Si2BAs (I-42d), (101) surface, ending in half a plane of Si over As / r²SCAN / E_CBM − E_SS (lowest unoccupied surface state) 0.11 eV / half the trace of the surface stress tensor (tensile positive) 4.1 N/m
CdSnF6 (R-3, rhombohedral), V(Cd), under the most favorable growth conditions for the defect / r²SCAN with HSE06 band edges (remark: further charges may be stable) / defect formation energy at the valence band maximum (q = -1) 5.06 eV / defect formation energy at the valence band maximum (q = -2) 8.63 eV
gamma-Y2Si2O7 (P21/c, monoclinic), (010) face, O termination above O and Y, from the bulk band edges / r²SCAN / electron affinity (EA) 1.6 eV
In2SBr (C2/m, monoclinic) / r²SCAN+rVV10 / exfoliation energy 22.8 meV Å⁻² / E_exf 63 meV/atom / ionisation energy of the monolayer 5.65 eV / depth of the monolayer conduction band minimum below the vacuum level 3.16 eV
ordered Hf0.5Zr0.5O2 (Pc, monoclinic), H(i)–Sr(Hf) complex, chemically ordered alloy / HSE / binding energy (Sr(Hf)′′ + H(i)^• → (Sr(Hf)–H(i))′, > 0 is attractive) 0.48 eV / binding energy (Sr(Hf)′′ + H(i)′ → (Sr(Hf)–H(i))′′′, > 0 is attractive) 0.39 eV
CuMnTeO6 (P42nm), (110) surface, ending in 3 O over Cu2Mn2Te2O6 / r²SCAN / E_surf 0.9 J m⁻²
Si2N2O (Cmc21), vacancy of N next to interstitial H / HSE (remark: v_N–H_i can rearrange into a lower defect; v_N(+3) can rearrange into a lower defect; v_N can rearrange into a lower defect) / binding energy (p-type limit, E_F = E_v, > 0 is attractive) -0.99 eV
ZnTe, interstitial platinum diffusion, zinc-blende, net charge 0 / RPA+ on r²SCAN's orbitals (remark: this method missed its lab check) / barrier to long-range migration in 3D 0.55 eV
ordered Cd0.5Zn0.5Te (P-4m2, tetragonal), Al(Zn) / HSE / E(+/0) - E_VBM 1.80 eV / E_CBM - E(+/0) 0.01 eV
α-SrCr2O4, V(O)^×, Wyckoff position 4e at (0.25, 0.58, 0.17), O-rich limit / r²SCAN+U / energy of formation 5.6 eV
CaLaFeSbO6 (P1, triclinic), (100) face, 2 O termination above O, from the bulk band edges / r²SCAN+U / valence band maximum below the vacuum level 4.6 eV
Ba2Ni2Cu (R-3m, rhombohedral), (0001) face, Ba termination above Ni / r²SCAN+rVV10 / displacement of surface barium atoms away from the middle of the slab -0.04 angstrom
NpAl2 (Fd-3m), (110) surface, ending in half a plane of Al over NpAl / r²SCAN / work function 3.9 eV
Cu2ScInO4 (P-3m1, trigonal), electron self-trapping / r²SCAN (remark: no self-trapped carrier was found) / E_trap 0.00 eV
CuInxRh1−xO2 (x = 0.5) (R-3m, rhombohedral), random substitutional alloy / r²SCAN / avg. NN spacing (In–O) 2.17 angstrom / avg. NN spacing (Rh–O) 2.06 angstrom
wurtzite AlN (P63mc, hexagonal), C(N)–Be(Al) complex / r²SCAN (remark: Be_Al–C_N(+4) may not be converged) / metastable E(4+/3+) - E_VBM 0.30 eV